DFT results

- 4H-SiC [P63mc], Fe on C's site, on the 2a site with 4 Si neighbours at a mean 1.89 Å: DD-RSH-CAM d_NN(Fe–C) at q = +3 2.10 Å, displacement of Fe from the lattice site in charge state +3 1.39 Å, d_NN(Fe–Si) at q = +2 2.19 Å, displacement of Fe from the lattice site in charge state +2 0.98 Å, d_NN(Fe–Si) at q = +1 2.12 Å, displacement of Fe from the lattice site in charge state +1 1.02 Å
- cubic diamond (C), Fe in an interstitial position: r²SCAN d_NN(Fe–C) at q = +2 1.75 Å, d_NN(Fe–C) at q = +1 1.74 Å, d_NN(Fe–C) at q = 0 1.72 Å, d_NN(Fe–C) at q = -1 1.69 Å, d_NN(Fe–C) at q = -2 1.67 Å